First-principles data

Task: estimate the PBEsol result for tetragonal Na2AlGaTe4 [#121].
Answer: calculated minimum direct band gap 0.647 eV

Q: What does LDA give for trigonal CsYHgBr6 [#149] (at 3 GPa)?
A: The calculated minimum direct band gap is 1.840 eV.

Task: estimate the WC result for rutile SnO2 [#136] (-4.5% uniaxial strain along [110], other dimensions held).
Answer: calculated minimum direct band gap 1.376 eV
In the lab, SnO2 (P42/mnm) shows a band gap of 3.7 eV (n-type).

Q: What does SCAN+rVV10 give for tetragonal K2AsF5 [#107]?
A: The calculated minimum direct band gap is 5.755 eV.

Q: What does GW (G₀W₀@HSE06) give for AgCuMgSnTe4 [I-4] (-2% uniaxial strain along [001])?
A: The calculated minimum direct band gap is 0.873 eV.

Q: What does HSE06 give for tetragonal ordered Sc0.5In0.5N [#141] (at 10 GPa)?
A: The calculated minimum direct band gap is 3.186 eV.

Q: What does HSE06 give for tetragonal TaNbCo2Si2 [#115] (+1.5% biaxial strain in the (001) plane) (remark: doubtful: the step to a band edge, which was taken from another method's bands, may not hold here)?
A: The calculated minimum direct band gap is 1.958 eV.

Task: estimate the HSE06 result for chalcopyrite CdGeP2 [#122] (-3% biaxial strain in the (110) plane).
Answer: calculated minimum direct band gap 1.623 eV, E_strain 18.79 meV/atom and average in-plane stress (tensile positive) -4.510 GPa
In experiments on unstrained CdGeP2 (chalcopyrite, I-42d), the band gap is 1.72 eV (298 K, direct).